Calculated properties

Compound; Space group; System; Functional; Result
tetragonal CrRaS2; P4/nmm; AFM, alternating (110) planes; r2SCAN meta-GGA; net magnetic moment μ 0.00 μB/atom
monoclinic Ag3PtZn; Cm; -; HSE06 hybrid DFT; theoretical bandgap energy 0.00 eV